Computed values

ωB97M-V//ωB97X-D3(BJ) gives the gas-phase dissociation TiCpCl2⁻ → TiCl2 + Cp⁻ (remark: not checked against measurements) a dissociation energy at 0 K of 3.72 eV.
ωB97M-V//ωB97X-D3(BJ) predicts that the breakup of the free negative ion SnH3I⁻ into SnH2I and H⁻ fragments (remark: not checked against measurements) has a dissociation energy at 0 K of 3.24 eV.
ωB97M-V//ωB97X-D3(BJ) predicts that the gas-phase fragmentation of MoHF2⁺ to H⁺ and neutral MoF2 (remark: not checked against measurements) has a dissociation energy at 0 K of 7.13 eV.
ωB97M-V//ωB97X-D3(BJ) gives the gas-phase dissociation Te(vinyl)⁻ → Te + C2H3⁻ (remark: not checked against measurements) a dissociation energy at 0 K of 3.84 eV.